With r2SCAN+DMFT at 600 K with no U on the anions, paramagnetic, from the conductivity under 0.5 eV, we obtain for N4Ti4V (#87) a DMFT plasma frequency from the optical conductivity below 0.5 eV of 4.25 eV.

With r2SCAN+rVV10, we obtain for ordered Mg0.5Hg0.25Cd0.25Se (#121) an E_f of -0.96 eV per atom.

Calculations on CaPbSr (#62) with QSGW yield a lowest direct quasiparticle bandgap at the QSGW level of 0.73 eV.

Calculations on O3RaSi (#166) with DFT-HSE06 yield a theoretical min. direct gap of 4.88 eV.

Calculations on GaAl2N3 (Cm) with Meep, on r2SCAN with the gap of HSE06 yield an efficiency of one zone of a flat lens at a wavelength of 365 nm of 68.6 %.

Calculations on Ag3BaCa (#63) with phonons alone in r2SCAN, at 300 K yield a 300 K mean free path of conduction electrons of 11.7 nm and a resistivity due to phonon scattering at 300 K, calculated with the r2SCAN functional and any correction for spin-orbit interaction of 18.68 micro-ohm cm.

Calculations on the Ba8HRh2(201) surface (#12) with r2SCAN+rVV10 yield an E_vac − E_F of 2.38 eV.

Calculations on La3Ni2Ge2 (Pbcm) with DFT-PBEsol yield a volumetric mass density of 7.64 g cm⁻³, an energy relative to competing phases of 13 meV/atom and a DOS at the Fermi level of 0.84 per eV per atom.